According to SevenNet-0 (machine-learned potential), Va_In^{0} in trigonal Cu2InGaO4 [P-3m1] (32-atom host supercell, chemical potentials taken from the elemental phases) has a formation enthalpy of 5.03 eV.

At the r²SCAN+rVV10 level, a neutral Si vacancy (next to 1 Co and 3 Ni) in V3Co2NiSi3 [P3m1] (36-atom cell, from the pure elements) (remark: doubtful: it includes the strain energy of another functional's geometry) shows a formation enthalpy of 4.64 eV.